First-principles data

Crystal & Case & Method & Remark & Result \\
\hline
the reaction N2O* → N2* + O* on Ru(0001) precovered with 5.9 Cl per nm² & 1.02 nm² cell & rev-vdW-DF2 & not checked against measurements & reaction energy with each species adsorbed separately -2.91 eV \\
clean anatase TiO$_{2}$(001) & etch step *TiCl + HCl(g) → *TiCl-Cl + H (on 1 O) (HCl splitting its H-Cl bond; once the site has reacted with 1 HCl), simulation cell with a 1.28 nm² cross-section parallel to the surface & HSE06-D3(BJ)//r2SCAN+rVV10 & not checked against measurements; other bonds change too; the product isn't quite the equation's; the surface is metastable, as it has a lower form & reaction energy ΔE$_{r}$ from the isolated reactants to the product -0.78 eV \\
chlorine-passivated (2×1) reconstruction of the germanium (001) surface, outside the reaction site & reaction SnCl2(g) → SnCl2* (addition to dangling bonds; the Sn atom bridges the two sites) at the two atoms of one dimer (bare Ge and bare Ge), cell cross-section 2.56 nm² parallel to the surface & HSE06-D3(BJ)//r2SCAN+rVV10 with a ωB97M-V cluster correction & not checked against measurements & overall reaction energy, from the separated reactants to the product -0.76 eV \\
Ti(CH$_{3}$)$_{2}$(a) → Ti(CH$_{3}$)(a) + CH$_{3}$(a), Ti$_{5}$Si$_{3}$(0001), Si/Ti termination & - & RPBE//rev-vdW-DF2 & this method puts whole depositions too far uphill; the program warned about an electronic state & reaction energy with each species adsorbed separately -0.42 eV \\
dissociation of adsorbed H$_{2}$O into adsorbed OH and H on C$_{6}$H$_{6}$-precovered Mo(110) (1.7 C$_{6}$H$_{6}$ per nm²) & 1.75 nm² of surface per periodic cell & RPBE//rev-vdW-DF2 & not checked against measurements & reaction energy with each species adsorbed separately -1.05 eV \\
SrTiO$_{3}$ with an amorphous structure & reaction Ti-O + HF → Ti-F + H-O of one molecule with one Ti-O bond, at one 1.79 Å bond chosen for a low-energy saddle point, where the Ti under attack has 5 O neighbours and the leaving O has 2 Ti and 1 Sr, its other bonds lying at 106° and 157° to this one & rev-vdW-DF2 on r2SCAN+rVV10 geometries & the same calculation in r2SCAN+rVV10 missed its lab check on reaction energies; a learned potential made the glass; other bonds change too; the search is unsure in glasses with a metal; the molecule falls apart with no barrier; the attacked bond doesn't fully break & energy of the product minus that of the free molecule plus the empty glass -1.40 eV \\
Si(100)-(2×1), with one H on each dimer atom & reaction Si-H* + FeCp2 → Si-Fe(C5H5)* + CpH (ligand exchange on a hydrogen-ended surface), 1.18 nm² cell & rev-vdW-DF2//r2SCAN+rVV10 & not checked against measurements; its electronic state is in doubt & E$_{rxn}$ (separated products vs. separated reactants) 1.91 eV; desorption energy of the gaseous product 0.57 eV \\
Cl-covered Ta(110) (4.9 Cl atoms per nm² on the terrace) & etch step *TaOCl2 + *Cl → TaOCl3(g) (the Ta is an adatom, and takes Cl from the terrace), simulation cell with a 1.23 nm² cross-section parallel to the surface & rev-vdW-DF2//r2SCAN+rVV10 & not checked against measurements & ΔE$_{rxn}$ (to separated products) 3.94 eV; surface reaction energy before product desorption 0.31 eV; product desorption energy 3.63 eV \\